First-principles data

Calculations on the (100) surface of Fe2MnGeN (space group I4/mcm) (5.1 Å film) with vdW-DF2 (remark: not the ground state) yield a magnetic moment of 0.84 μB/atom. With PBEsol, we obtain for a bismuth substitutional on tellurium (4-fold site) in Cd3Hg3Se2Te4 (space group P1) (1 in 8) a substitution energy of 1.06 eV.